First-principles data

| formula | space group | case | theory | result |
|---|---|---|---|---|
| tetragonal Zn3P2 | - | Au on the Zn site (site 2 of 3), 1 out of 24 | r2SCAN | a-axis lattice constant 8.023 Å; unit cell dimension c 11.40 Å; relative variation of the volume per atom 0.391 % |
| scandium indium aluminum oxide ScIn2AlO6 | C2/m | - | HSE06 | a-axis lattice constant 9.264 Å; lattice parameter b 5.454 Å; unit cell dimension c 5.163 Å |
| Au-Cu-Sn-Bi compound AuCu3Sn2Bi2 | P3m1 | - | r2SCAN | a-axis lattice constant 4.319 Å; unit cell dimension c 10.44 Å |
| Mo2RhCo | P4/mmm | Nb substituting for Mo, 1 in 16 | r2SCAN | a-axis lattice constant 3.786 Å; unit cell dimension c 3.818 Å; average of the 12 shortest interatomic distances from the doping site 2.713 Å; relative variation of the volume per atom 0.487 % |
| Ca4PdN2 | Cmcm | As substituting for N, 12.5% As | r2SCAN | a-axis lattice constant 3.738 Å; lattice parameter b 12.21 Å; unit cell dimension c 12.53 Å; average of the 6 shortest interatomic distances from the doping site 2.886 Å; relative variation of the volume per atom 4.566 % |
| Ir7Al | Fm-3m | Zn substituting for Al, 1 in 4 | r2SCAN | a-axis lattice constant 7.669 Å; average of the 12 shortest interatomic distances from the doping site 2.723 Å; relative variation of the volume per atom 0.010 % |
| β-KP2SbSe6 | P2_1 | Ca on the K site, 1 out of 4 | r2SCAN | a-axis lattice constant 6.913 Å; lattice parameter b 8.095 Å; unit cell dimension c 10.09 Å; average of the 13 shortest interatomic distances from the doping site 3.516 Å; relative variation of the volume per atom -2.417 % |
| Hf-Ir-Co compound Hf2IrCo2 | - | film, in (100) orientation,, around 10 Å in thickness, indices relative to the ordered structure's axes | PBEsol | a-axis lattice constant 3.393 Å; lattice parameter b 6.605 Å; mean nearest-neighbor separation 2.419 Å; vertical distance between the top and bottom atoms 8.502 Å |
| baddeleyite-type TiO2 | P2_1/c | Mn on the Ti site, 1 out of 8 | HSE06 | a-axis lattice constant 4.796 Å; lattice parameter b 4.773 Å; unit cell dimension c 5.071 Å; average of the 7 shortest interatomic distances from the doping site 2.025 Å; relative variation of the volume per atom -0.190 % |
| hafnium zirconium carbide Hf4Zr2C5 | R-3m | Sc on the Hf site (site 1 of 2), 1 out of 12 | r2SCAN | a-axis lattice constant 3.605 Å; unit cell dimension c 43.09 Å; average of the 4 shortest interatomic distances from the doping site 2.214 Å; relative variation of the volume per atom 0.010 % |
| lead telluride PbTe3 | P4/mmm | - | r2SCAN | a-axis lattice constant 4.575 Å; unit cell dimension c 6.440 Å; density ρ 7.268 g cm⁻³; mean nearest-neighbor separation 3.220 Å; average bond length from Pb to its 6 closest atoms 3.230 Å |
| NiSbAs | Pmn2_1 | - | r2SCAN | a-axis lattice constant 3.734 Å; lattice parameter b 4.936 Å; unit cell dimension c 6.055 Å; density ρ 7.600 g cm⁻³; mean nearest-neighbor separation 2.419 Å; minimum atomic pair distance r_min 2.368 Å |
| iron gallium germanide Fe4GaGe3 | R3 | Si on the Ge site, 1 out of 12 | PBEsol | a-axis lattice constant 6.468 Å; unit cell dimension c 8.048 Å; average of the 13 shortest interatomic distances from the doping site 2.617 Å; relative variation of the volume per atom -0.705 % |
| titanium niobium nitride TiNb2N3 | P-6m2 | - | r2SCAN | a-axis lattice constant 2.936 Å; unit cell dimension c 8.425 Å; density ρ 7.279 g cm⁻³; mean nearest-neighbor separation 2.193 Å; minimum atomic pair distance r_min 2.175 Å |
| Co2Ni2GeSi3 | Pm | Pt on the Co site (10-fold site), 1 out of 8 | PBEsol | a-axis lattice constant 5.236 Å; lattice parameter b 3.201 Å; unit cell dimension c 5.794 Å; average of the 10 shortest interatomic distances from the doping site 2.549 Å; relative variation of the volume per atom 1.875 % |
| CsClF6 | R-3 | - | r2SCAN | a-axis lattice constant 7.785 Å; unit cell dimension c 7.880 Å; density ρ 3.401 g cm⁻³; mean nearest-neighbor separation 1.964 Å; minimum atomic pair distance r_min 1.797 Å |